## gas-phase negative ion formation via e⁻ + IrBr(CO)3 → Ir(CO)3 + Br⁻
ωB97M-V//ωB97X-D3(BJ) results
remark: not checked against measurements
0 K thermochemical limit for the reaction: 0.25 eV

## single Co adatom on a single pseudomorphic layer of Ni on Cu(100)
RPBE results
remark: the same calculation in r2SCAN+rVV10 missed its lab check on metal adatoms; the added element's arrangement is assumed
ΔE_ads from the free atom (negative = exothermic): -3.875 eV

## non-crystalline In-Zn oxide of metal composition In:Zn = 1:3, In atom (with a share of the trapped electrons; neighbours O at 2.18, 2.21, 2.24 and 2.30 Å; nearest metal Zn at 2.70 Å; 3.6 Å from the defect) at interstitial H (charge -1; as a hydroxyl; nearest metals Zn at 2.3 Å, Zn at 2.4 Å, Zn at 2.5 Å, Zn at 2.7 Å and Zn at 2.9 Å)
r2SCAN results
remark: a learned potential made the glass; it may ionize in a larger cell; metals trap two of the electrons, and in HSE06 such forms are almost never as stable as charge +1; includes a lasting rearrangement of the glass
change in s-orbital occupation in the atomic sphere relative to the same atom in the defect-free structure: 0.14

## CoSi2(111) without adsorbates, its outer trilayer consisting of one Co plane between two Si planes, Cl atom (bonded to Si; one of 2 alike) of intact adsorbed SiCl2, surface coverage 0.91 nm⁻²
PBEsol ΔSCF on r2SCAN+rVV10 geometries results
remark: not checked against measurements
BE(Cl 2p3/2) + Φ(adsorbate-free surface) − BE(Cl 2p3/2, Cl bonded to Si in SiCl2 gas): -1.96 eV

## the reaction RuO(C2H5)F3* + H* → RuOF3* + C2H6* on Ru(0001)
harmonic transition-state theory on optB88-vdW//rev-vdW-DF2 results
remark: the same calculation in rev-vdW-DF2 missed its lab check on barriers; only an estimate, as no saddle converged
log10 of the site-normalized forward rate constant in s⁻¹ at unit coverages, 200 °C: 0.2
log10 of the site-normalized forward rate constant in s⁻¹ at unit coverages, 300 °C: 2.5
log10 of the site-normalized forward rate constant in s⁻¹ at unit coverages, 400 °C: 4.1
log10 of the reverse reaction rate per site in s⁻¹ at unit coverages and 300 °C: 1.3

## amorphous HfO2 surface with an OH density of 6.7 nm⁻², methoxo(methyl)bis(methylcyclopentadienyl)hafnium adsorbed on a full inhibitor layer of aniline (bound by aniline + OH* → C6H6N* + H2O; 4.2 per nm²), less one molecule per cell,, 1.19 nm² periodic slab model
ωB97M-V//r2SCAN+rVV10 results
remark: not checked against measurements; one patch of a glass that a learned potential made
energy of molecular adsorption, with negative values meaning bound: -1.11 eV

## α-cristobalite SiO2(101) surface with 4.9 single silanol groups per nm², O atom (in HHfI2O; bonded to H and Hf; accepting an H bond from O) of the adsorbed product of the step O-HfI3* + H2O → O-HfI2(OH)* + HI (earlier: HfI4 binds at O-H and loses I as HI), surface coverage 0.61 nm⁻²
PBEsol ΔSCF on r2SCAN+rVV10 geometries results
remark: its lab check passed, but had no case like this; the product may have lower forms
O 1s binding energy (referenced to the vacuum level of the adsorbate-free surface, calibrated to one measured line): 537.87 eV
O 1s binding energy shift relative to the substrate peak: -0.07 eV

## OH-terminated amorphous Al2O3 (7.2 OH nm⁻²), Hf atom (in C12H33HfN4; bonded to 4 N, and to O of the surface) of reacted Hf(NEtMe)4 (turned into C12H33HfN4 (with H from the slab, on O)), surface coverage 0.45 nm⁻²
r2SCAN on r2SCAN+rVV10 geometries results
remark: one small patch, and a learned potential made the glass; the surface is metastable, as it has a lower form; other products may be lower
atoms-in-molecules (AIM) charge on Hf in the ground state: 2.40 e
QTAIM charge of Hf in the presence of the core hole, including the hole's charge: 2.41 e
Bader electrons gained by the adsorbate upon core-hole creation (overestimates the charge transfer): 0.13

## amorphous Si3N4, surface groups: 4.3 NH2/nm² + 4.3 NH/nm², HfCl4 adsorbed on a full inhibitor layer of acetylacetone (enol) (bound by Hacac + NH2* → C5H7O2* + NH3; 3.4 per nm²), less one molecule per cell,, 1.16 nm² periodic slab model
ωB97M-V//r2SCAN+rVV10 results
remark: not checked against measurements; one patch of a glass that a learned potential made; the slab has a lower form
energy of molecular adsorption, with negative values meaning bound: -1.56 eV

## HfCp(NMe2)3 adsorbed on bare RuAl(110), coverage 1.00 per nm², reacted: split into HfC11H22N3 (on Al and Ru) and H (on Ru), 4 Hf-C and 1 C-H bonds opened
vdW-DF2 results
remark: the same calculation in r2SCAN+rVV10 missed its lab check; other products may be lower
E_ads for reactive adsorption from the gas phase (negative if exothermic): -1.05 eV

## diamond cubic Si (space group Fd-3m), S on Si's site next to interstitial O, charge +2, Cs symmetry, local vibrational mode: the highest of 2, an asymmetric Si-O-Si stretch
PBEsol at r2SCAN's lattice results
vibrational wavenumber in the harmonic approximation using a cell with 64 sites and a single k point: 1073 1/cm

## bare W(110) slab, full inhibitor layer of isopropanol (bound by iPrOH → C3H7O* + ½ H2), 1.48 nm² supercell, coverage of 4.0 molecules/nm²
r2SCAN+rVV10 results
electronic work function (eWF): 2.80 eV